Calculations on a neutral Sb-site vacancy in Ba₂Mg₄Sn₃Sb in No. 115 (supercell size: 40 atoms) with optB88-vdW yield an electronic DOS in a window of about ±0.4 eV centered on the Fermi energy of 0.246 states/eV per atom. With DFT-LDA, we obtain for HfSnTe₄ in No. 156 an electronic DOS in a window of about ±0.4 eV centered on the Fermi energy of 0.393 states/eV per atom.